{"formula": "trigonal CdZrNSb", "sg": "No. 156", "xc": "PBE", "ρ_calc [g/cm³]": 5.586, "average nearest-neighbor distance [Å]": 2.281, "lattice constant a [Å]": 4.151, "c-axis lattice parameter [Å]": 6.760, "average distance from the Zr site to its first coordination shell [Å]": 1.929}